Computed values

Calculations on Ti3MgC [Pm-3m] with PBEsol+DMFT yield a largest screened d-shell local moment in the paramagnetic phase of 0.119 Bohr magnetons, a largest unscreened (instantaneous) d-shell local moment of 1.643 Bohr magnetons and a quasiparticle mass renormalization of 1.203.

With PBEsol+DMFT, we obtain for TiSnPtSe6 [P312] a largest screened d-shell local moment in the paramagnetic phase of 0.064 Bohr magnetons and a largest unscreened (instantaneous) d-shell local moment of 1.419 Bohr magnetons.